Simulation summary

1. Ti3SiC2 on GaP(110): DFT-r2SCAN interfacial energy -0.765 J m-2
2. Cu(111) on a Nb2O5(110) substrate: r2SCAN+rVV10 with HSE06 band edges E_c − E_F at the interface 1.09 eV
3. orthorhombic Zn2MgS3 (Cmc21, No. 36): DFT-HSE06 computed energy band gap 3.88 eV
4. Ge1−xSnx (x = 0.125)/Si1−xGex (x = 0.9375) on a (001) Ge0.9Sn0.1 substrate: HSE06 + spin-orbit coupling conduction band lineup (Si0.0625Ge0.9375 measured from Ge0.875Sn0.125) 0.191 eV, valence band lineup (Ge0.875Sn0.125 measured from Si0.0625Ge0.9375) 0.101 eV, computed energy gap of Ge0.875Sn0.125 0.280 eV, computed energy gap of Si0.0625Ge0.9375 0.572 eV